DFT results

- Sn₂TiTaO₆ (Pmm2, No. 25), biaxially strained by +2% in the (001) plane: r²SCAN (remark: doubtful) shortest Ta–neighbor distance in the first coordination shell 1.892 Å, first-shell Ta bond distance (max.) 2.104 Å